* YTaB4 [P6/mmm], on the lattice of YVB4: MS1 density of states within about 0.2 eV of the Fermi energy 0.138 states/eV per atom
* tetragonal MgCo2Al3 [P4/mmm], on the lattice of MgRu2Al3: r2SCAN density of states within about 0.2 eV of the Fermi energy 0.272 states/eV per atom, spin polarization near the Fermi level 17.72 %, maximum site-projected spin moment 0.895 Bohr magnetons, direction-averaged Drude plasma frequency 4.467 eV, intraband plasma frequency ωp (E ∥ ab) 4.656 eV, ωp ∥ c 4.063 eV